Task: estimate the DSH result for ordered PdSi0.5Ge0.5S4 (space group P-1).
Answer: theoretical band gap 1.18 eV